revTPSS run on B1 O4 Sb1 (P6422) finished: energy relative to the P3121 structure = 137.8 meV/atom
rev-vdW-DF2 run on Bi1 Cl1 Pb1 Zn1 (P-6m2), in the PbZnBiBr lattice finished: mean distance to the nearest neighbour = 2.888 Å, mean distance from the Cl site to its 3 nearest neighbours = 2.473 Å
DFT-r2SCAN run on Cs1 K3 (Fm-3m) finished: density of states within about 0.2 eV of the Fermi level = 0.877 states/eV per atom
WC run on Al1 Ga1 In2 O6 (Cm), under biaxial strain of +2% in the (001) plane finished: calculated smallest direct gap = 1.534 eV
DFT-PBE run on Ag3 Cu1 In8 (C222), uniaxial [100] strain of -2.4% finished: volume = 23 Å³/atom
CHGNet 0.3.0 (machine-learned potential) run on L12 Ni3Si, in the Ni3Ge lattice finished: longitudinal speed of sound in a polycrystal = 4.906 km/s, transverse speed of sound in a polycrystal = 1.737 km/s, elastic Debye temperature = 261.4 K
HSE06@PBE run on HfZrGe2O8 (P422), +1.2% biaxial strain in the (001) plane finished: calculated band gap = 5.7 eV
DFT-PBEsol run on O4 Pr2 Zn1 (I4/mmm) finished: density = 7.353 g/cm³, mean distance to the nearest neighbour = 2.175 Å, lattice constant a = 3.963 Å, lattice constant c = 11.82 Å, mean distance from the Zn site to its 4 nearest neighbours = 1.982 Å
DFT-PBEsol run on Al2 As1 P1 (R3m), under biaxial strain of +1.2% in the (0001) plane finished: calculated band gap = 1.3 eV
PBE+D3+SOC run on PbFCl-type SrFBr finished: mean electron mass = 0.52 m_e
GFN1-xTB (tight binding) run on Si1 Sn1 (P63mc) finished: energy relative to the R-3m structure = 136.9 meV/atom
PBE+D3(BJ) run on Ga1 S2 Se2 V1 (Pm), +2.4% shear deformation between [001] and [010] finished: net moment = 0.0 μB/atom
SCAN run on In1 S1 (Fm-3m) (remark: doubtful: it includes the strain energy of another functional's geometry) finished: energy of formation = -0.5 eV/atom; vs measured: In1 S1 (Pnnm): formation enthalpy = -138.1 kJ/mol (298.15 K)
vdW-DF-cx run on Hg1 Mg1 S2 (R3m), under biaxial strain of -1.5% in the (0001) plane (remark: without LO-TO splitting) finished: top optical phonon = 347 cm-1
MACE-MPA-0 (machine-learned potential) run on Al3 As2 P1 (Imm2) finished: elastic Debye temperature = 409.9 K
DFT-PBEsol run on Ge2 Si1 (C2/m) finished: calculated smallest direct gap = 0.255 eV